First-principles data

[DFT-HSE06] USi2 in #141 (remark: doubtful: it includes the strain energy of another functional's geometry): heat of formation = -0.3 eV per atom [experiment: formation enthalpy = -129.7 kJ/mol (tetragonal, 298 K)]
[MACE-MPA-0 (machine-learned potential)] TlHfS2Cl in P21/m: heat of formation = -1.4 eV per atom
[MACE-MPA-0 (machine-learned potential)] Cu3SnO4 in #107 (remark: doubtful: it includes the strain energy of another functional's geometry): heat of formation = -0.7 eV per atom
[DFT-PBEsol] LaPrSc2Pt4Ge4 in C2/m: heat of formation = -1.1 eV per atom
[PET-OMAD-S (machine-learned potential)] YLuN2 in P-3m1: heat of formation = -1.8 eV per atom
[rVV10] NiRe2O8 in #164: heat of formation = -1.6 eV per atom
[DFT-PBEsol] TiTaMo2 in #63: heat of formation = -0.1 eV per atom
[MACE-MPA-0 (machine-learned potential)] Zr4Ta2Si3C2 in C2: heat of formation = -0.4 eV per atom